At the PET-MAD corrected by r2SCAN, by classical dynamics level, Ca2InN (space group Cmcm, no. 63) (temperature: 1000) shows a mean linear thermal expansion coefficient from 300 to 1000 K by molecular dynamics with a DFT-corrected potential of 18.3 ×10⁻⁶ K⁻¹.